At the DFT-r2SCAN level, O_i in a-InGaZnO₄ (quench rate 3 K/ps) (charge 0, as a peroxide ion, with O bonded to Ga at 1.93 Å, Ga at 1.94 Å, and O bonded to In at 2.25 Å, Zn at 2.38 Å) (remark: a learned potential made the glass) shows an O–O bond length of 1.486 Å, a highest harmonic wavenumber of the defect with the host atoms frozen of 865 cm⁻¹ and an average partial charge of that oxygen from Bader analysis of -0.72 e.